- wurtzite AlN (P63mc), C on N's site next to Ge on Al's site, charge -1, spin 1/2, about Cs symmetry, nucleus: Al with 4 N at 1.88 to 1.90 Å, 5.23 Å from the atom with the most spin, mean of 2 alike: PBEsol on HSE06 geometries (remark: this charge is never the stable one; the isotropic part lacks core polarization) ²⁷Al isotropic hyperfine coupling constant 14.1 MHz, b(²⁷Al) = (A∥ − A_iso)/2 0.29 MHz
- α-Al2O3 (R-3c), C on O's site next to La on Al's site, charge +1, spin 1/2, about C1 symmetry, nucleus: Al with 4 O at 1.75 to 2.14 Å and 1 C at 1.94 Å, 1.94 Å from the atom with the most spin: r2SCAN on HSE06 geometries (remark: this charge is never the stable one; the isotropic part lacks core polarization) ²⁷Al isotropic hyperfine coupling constant 80.9 MHz, b(²⁷Al) = (A∥ − A_iso)/2 7.86 MHz